First-principles data

wurtzite Al0.75Sc0.25N with B on 4.17% of the cation sites (stress-free, one quasi-random Al34Sc12B2N48 cell) was studied in LDA (remark: the same calculation in r2SCAN+rVV10 missed its lab check), where its square of the thickness-mode electromechanical coupling factor k$_t$ equals 19.1 %.